Q: What does SevenNet-l3i5 (machine-learned potential) give for ZrNb3Si2 in Fmm2 (-1% biaxial strain in the (010) plane)?
A: The cell volume per atom is 17.0 Å³ per atom.

Task: estimate the PET-OMat-S (machine-learned potential) result for Co3 Ni4 in I4/mmm.
Answer: cell volume per atom 10.8 Å³ per atom